At the r²SCAN level, an O atom (bonded to 1 Ga and 3 Zn; 2.62 Å from the defect) at an O vacancy holding one H (charge +1; as H on metal; the missing O was bonded to 1 Ga and 3 Zn; nearest metals Zn at 1.7 Å, Zn at 2.3 Å, Zn at 2.5 Å, Zn at 2.6 Å and Ga at 3.3 Å) in amorphous oxide of Ga and Zn in the atomic ratio 1:2 (remark: such values missed their lab check; a learned potential made the glass; includes a lasting rearrangement of the glass) shows a ¹⁷O quadrupolar coupling constant C_Q of -5.24 MHz and a quadrupolar asymmetry of 0.26.

According to r2SCAN+rVV10, Cl-terminated Ge(111) (one Cl per top Ge) with 21.7 O per nm² adsorbed (simulation cell with a 1.25 nm² cross-section parallel to the surface) (remark: a rebuilt layer, which a real surface needn't reach) has a pre-modification mean Bader charge of surface Ge that becomes bonded to 3 added O of 0.17 e, a mean QTAIM (Bader) atomic charge of surface Ge in the modified surface, 3 added O attached of 1.95 e, an initial mean bond distance to back-bonded Ge neighbours, intact bonds, for surface Ge that takes up 3 added O of 2.447 angstrom and an average backbond length to Ge after the modification for surface Ge bound to 3 of the added O (intact backbonds only) of 2.429 angstrom.